Simulation summary

DFT (PBEsol) run on V2PdAg (space group C2/m) finished: elastic Debye temperature = 412.0 K
DFT (PBEsol) run on Zr4Se7S (space group R3m) finished: elastic Debye temperature = 242.7 K
DFT (r2SCAN) run on ordered Sn0.25Ge0.75Se2 (space group C2) finished: elastic Debye temperature = 169.6 K
PET-OMat-S (machine-learned potential) run on Cs3RbGd4Se8 (space group R-3m) finished: elastic Debye temperature = 197.7 K
DFT-LDA run on LaAgOSe (space group P4/nmm) finished: elastic Debye temperature = 291.8 K
DFT (PBEsol) run on Pd8Cu3 (space group C2/m) finished: elastic Debye temperature = 309.2 K
DFT (r2SCAN) run on ordered Ta0.25Nb0.75Mo (space group P2/m) finished: elastic Debye temperature = 346.1 K
PET-OMat-S (machine-learned potential) run on PtRh5Al6 (space group Cmmm) finished: elastic Debye temperature = 391.3 K
vdW-DF2 run on Ag2In2STe2Se (space group C2) finished: elastic Debye temperature = 149.5 K
DFT (PBEsol) run on MoRh2 (space group Pnma) finished: elastic Debye temperature = 494.4 K
DFT (r2SCAN) run on AgInTeSe (space group I212121) finished: elastic Debye temperature = 165.0 K
DFT (r2SCAN) run on ordered FeSi0.5Ge0.5 (space group P4/mmm) finished: elastic Debye temperature = 491.2 K
DFT (PBEsol) run on ScZnIn2 (space group Cmcm) finished: elastic Debye temperature = 267.7 K
DFT (PBEsol) run on In3GaP2Sb2 (space group R3m) finished: elastic Debye temperature = 246.0 K
DFT (r2SCAN) run on TaVFe (space group Imma) finished: elastic Debye temperature = 383.1 K
PET-OMat-S (machine-learned potential) run on BaCaIrZn6 (space group P3m1) finished: elastic Debye temperature = 203.1 K
DFT (PBEsol) run on Ti2NbPd8 (space group C2/m) finished: elastic Debye temperature = 361.2 K
DFT (PBEsol) run on Ba3In2O4S2 (space group I4/mmm) finished: elastic Debye temperature = 293.8 K
PET-OMAD-S+D3(BJ) (machine-learned potential) run on Al2NP (space group Pmc2_1) finished: elastic Debye temperature = 641.4 K
DFT (PBEsol) run on LaBiO2Se (space group P21/m) finished: elastic Debye temperature = 200.6 K
DFT (r2SCAN) run on AgAuTe (space group C2/m) (remark: doubtful: it relaxed to a cell whose proportions differ from the given one's by over 8%) finished: elastic Debye temperature = 126.6 K
PET-MAD-S 1.6 (machine-learned potential) run on In3Ga2As3Sb2 (space group Imm2) finished: elastic Debye temperature = 240.7 K
DFT (PBEsol) run on Sc6FeZn5 (space group Immm) finished: elastic Debye temperature = 384.2 K
DFT (PBEsol) run on MoIr2Al (space group P4/mmm) finished: elastic Debye temperature = 459.8 K
DFT (PBEsol) run on Ag2GeTe3 (space group Imm2) finished: elastic Debye temperature = 160.8 K
DFT (r2SCAN) run on Sr2Pt2Al3 (space group C2/m) finished: elastic Debye temperature = 286.2 K
DFT (r2SCAN) run on Sc3CuAg2Se6 (space group P-31m) finished: elastic Debye temperature = 230.1 K
DFT (r2SCAN) run on Ti2HgBr4 (space group C2/m) finished: elastic Debye temperature = 144.3 K
DFT (PBEsol) run on ScZrP2 (space group R-3m) finished: elastic Debye temperature = 513.5 K
DFT (PBEsol) run on Zr3N2 (space group Immm) finished: elastic Debye temperature = 552.1 K
DFT (PBEsol) run on La2Cd3Ga2 (space group C2/m) finished: elastic Debye temperature = 226.6 K
PET-OMat-S (machine-learned potential) run on Pb4ZnCdSn2Te8 (space group I4/mmm) finished: elastic Debye temperature = 160.7 K